Calculated properties

formula & space group & functional & density of states within about 0.2 eV of the Fermi energy [states/eV per atom] & Fermi-surface average of v$_{F}$ [10⁵ m/s] \\
\hline
AuLaPdPt & Pmmm & TPSS & 0.272 & 4.831 \\